According to r2SCAN+rVV10, C diffusion along the coincidence interface of Ru(0001) with two sheets of graphene (lattice-matched at 13:16 surface cells with a 13.9° twist, mismatch strain of -1% and -1% taken up by graphene) (remark: the same calculation in r2SCAN missed its lab check; an idealized interface) has a segregation energy, E_seg, with respect to the most stable bulk site in Ru (negative for attraction) of -0.24 eV.

At the binary-encounter-Bethe (BEB) theory on G0W0 levels//ωB97X-D3(BJ) level, gaseous MoBr2(CO)2 (name: dibromodicarbonylmolybdenum) (remark: not checked against measurements) shows a maximum total EI cross section of 19.7 Å² and an electron kinetic energy at the ionisation cross-section peak (E_peak) of 71 eV.

According to HSE06 on r2SCAN geometries, an O atom (bonded to 1 In and 3 Zn at 1.89 to 2.07 Å) in amorphous InGaZnO_x (In/Ga/Zn molar ratio 5/1/6) (quenched structure 7, no defects) (remark: such values missed their lab check; a learned potential made the glass) has a ¹⁷O C_Q of -1.67 MHz.

According to r2SCAN+rVV10, a top In atom (originally bonded to 3 O and 3 F) carrying 1 N2H4 on fluorinated bixbyite In2O3(111), with 3.4 F per nm² (1.78 nm² cell) (remark: a state may be metastable) has an atomic charge of In from Bader analysis of 1.94 e, a total Bader charge of the ligands of 0.20 e, an outward displacement Δz of the indium atom of 0.21 Å, a shortest indium–surface bond length of 2.12 Å and a number of bonds anchoring the indium atom to the surface that remain of 6.